Ni-site Sb in amorphous Ni60Nb40, site average by DFT (r2SCAN) (remark: this method missed its lab check; a learned potential made the glass; only 2 sites gave a value; sites were chosen for an easy hop of the host's atom) -> excess activation energy of vacancy-mediated hopping over Ni's own (hop barrier difference less vacancy binding) -0.63 eV